Calculated properties

We ran r2SCAN+rVV10 on ScC3Bi4 (space group P3) and found that its volumetric mass density is 8.17 g/cm3, its formation energy with respect to competing phases is 44 meV/atom, its cohesion energy is 4.86 eV per atom and its DOS at the Fermi level is 0.21 per eV per atom.
When Sr6ZrTi3Tc2O18 (space group I4) is calculated with r2SCAN+U, the volumetric mass density is 5.56 g/cm3 and the formation energy with respect to competing phases is 7 meV/atom.
Experiment gives GeSe4 (amorphous) a density of 4.37 g/cm³. We ran r2SCAN+rVV10 on GeSe4 (space group P-4) and found that its volumetric mass density is 4.81 g/cm3 and its cohesion energy is 3.06 eV per atom.
We ran r2SCAN+U on LaNi2O3(NO2) (space group P-1) and found that its volumetric mass density is 4.91 g/cm3 and its formation energy with respect to competing phases is 135 meV/atom.
We ran r2SCAN on LaVMn2 (space group P4/nmm) and found that its volumetric mass density is 6.32 g/cm3, its formation energy with respect to competing phases is 74 meV/atom, its cohesion energy is 3.81 eV per atom and its DOS at the Fermi level is 0.54 per eV per atom.
We ran r2SCAN+U on CuMgV2O6 (space group P-1) and found that its volumetric mass density is 4.32 g/cm3 and its formation energy with respect to competing phases is 18 meV/atom.
When Cs2AuSn (space group I-42m) is calculated with r2SCAN, the volumetric mass density is 4.62 g/cm3, the formation energy with respect to competing phases is 53 meV/atom and the cohesion energy is 2.34 eV per atom.
When CuCdO2 (space group P2/c) is calculated with r2SCAN+U, the volumetric mass density is 7.40 g/cm3 and the formation energy with respect to competing phases is 29 meV/atom.
When CuAuO(SeO3) (space group P-1) is calculated with r2SCAN+rVV10, the volumetric mass density is 6.83 g/cm3 and the cohesion energy is 3.72 eV per atom.
We ran r2SCAN on Mg4TaN4 (space group P-1) and found that its volumetric mass density is 5.26 g/cm3, its formation energy with respect to competing phases is 77 meV/atom, its cohesion energy is 4.83 eV per atom and its DOS at the Fermi level is 0.13 per eV per atom.
Experiment gives BaZnSnSe4 (orthorhombic) a density of 5.081 g/cm³ (calculated from X-ray cell). We ran r2SCAN on BaZnSnSe4 (space group I-4) and found that its volumetric mass density is 4.80 g/cm3, its formation energy with respect to competing phases is 13 meV/atom and its cohesion energy is 3.54 eV per atom.
We ran r2SCAN+rVV10 on IrZn2Sb (space group P42nm) and found that its volumetric mass density is 9.58 g/cm3, its cohesion energy is 3.53 eV per atom and its DOS at the Fermi level is 0.024 per eV per atom.
When SrGePN3 (space group C2/m) is calculated with r2SCAN, the volumetric mass density is 4.00 g/cm3, the formation energy with respect to competing phases is 191 meV/atom, the cohesion energy is 4.59 eV per atom and the DOS at the Fermi level is 0.07 per eV per atom.
We ran PBEsol on LiCoNi4Ga2 (space group R-3m) and found that its volumetric mass density is 8.25 g/cm3, its formation energy with respect to competing phases is 67 meV/atom and its DOS at the Fermi level is 1.29 per eV per atom.
We ran r2SCAN+rVV10 on Sn3Se5 (space group C2/m) and found that its volumetric mass density is 5.82 g/cm3, its formation energy with respect to competing phases is 17 meV/atom, its cohesion energy is 3.42 eV per atom and its DOS at the Fermi level is 0.05 per eV per atom.
When Nd2Mn2AlGeSi2 (space group Amm2) is calculated with r2SCAN, the volumetric mass density is 5.86 g/cm3, the formation energy with respect to competing phases is 33 meV/atom and the DOS at the Fermi level is 0.36 per eV per atom.
When YInW2N6 (space group P21/m) is calculated with r2SCAN+rVV10, the volumetric mass density is 8.07 g/cm3, the formation energy with respect to competing phases is 37 meV/atom and the cohesion energy is 6.03 eV per atom.
We ran r2SCAN on Sr3WP4 (space group P63) and found that its volumetric mass density is 3.83 g/cm3, its formation energy with respect to competing phases is 144 meV/atom and its cohesion energy is 4.26 eV per atom.
We ran r2SCAN+rVV10 on TiSeF8 (space group P21) and found that its volumetric mass density is 3.28 g/cm3, its formation energy with respect to competing phases is -1 meV/atom and its cohesion energy is 4.22 eV per atom.
We ran r2SCAN+rVV10 on Bi4Te5 (space group P4/mmm) and found that its volumetric mass density is 7.72 g/cm3, its formation energy with respect to competing phases is 252 meV/atom, its cohesion energy is 2.52 eV per atom and its DOS at the Fermi level is 0.51 per eV per atom.
When Ti5Ge (space group P21/m) is calculated with r2SCAN, the volumetric mass density is 5.25 g/cm3, the formation energy with respect to competing phases is 61 meV/atom, the cohesion energy is 4.82 eV per atom and the DOS at the Fermi level is 0.63 per eV per atom.
Experimentally, Co2NbSn (AlCu2Mn type, Fm-3m) has a density of 9.43 g/cm³ (X-ray density). We ran PBEsol on Co2NbSn (space group I4/mmm) and found that its volumetric mass density is 9.70 g/cm3 and its DOS at the Fermi level is 0.71 per eV per atom.
We ran r2SCAN on BaGeO2 (space group P-1) and found that its volumetric mass density is 5.42 g/cm3, its formation energy with respect to competing phases is 100 meV/atom, its cohesion energy is 5.18 eV per atom and its DOS at the Fermi level is 0.01 per eV per atom.
We ran r2SCAN on TiIn2C (space group P4/mmm) and found that its volumetric mass density is 5.38 g/cm3, its formation energy with respect to competing phases is 1129 meV/atom, its cohesion energy is 3.64 eV per atom and its DOS at the Fermi level is 0.45 per eV per atom.